DFT results

Σ29 (730)[001] symmetric tilt grain boundary in bcc W
functional: r²SCAN + Landauer transport
remark: this method missed its lab check; may not be converged
specific resistance: 1.79 fΩ m²
mean electron reflection probability: 60.6 %
Landauer conductance per area: 0.3385 ×10¹⁵ S/m²

the Σ57 (871)[-111] symmetric tilt grain boundary in fcc Ir
functional: r²SCAN + Landauer transport
remark: this method missed its lab check
specific resistance: 0.366 fΩ m²
mean electron reflection probability: 42.5 %
Landauer conductance per area: 1.160 ×10¹⁵ S/m²

Σ59 (7-13)[11-2] symmetric tilt grain boundary in fcc Al
functional: r²SCAN + Landauer transport
remark: this method missed its lab check
specific resistance: 0.356 fΩ m²
mean electron reflection probability: 33.6 %
Landauer conductance per area: 0.9457 ×10¹⁵ S/m²

Σ7 (321)[-111] symmetric tilt grain boundary in bcc Mo
functional: PBEsol + Landauer transport
remark: the same calculation in r2SCAN missed its lab check
specific resistance: 0.732 fΩ m²
mean electron reflection probability: 47.5 %
Landauer conductance per area: 0.6478 ×10¹⁵ S/m²

Σ79 (10 7 3)[-111] symmetric tilt grain boundary in fcc Cu
functional: r²SCAN + Landauer transport
remark: this method missed its lab check
specific resistance: 0.144 fΩ m²
mean electron reflection probability: 14.2 %
Landauer conductance per area: 0.9858 ×10¹⁵ S/m²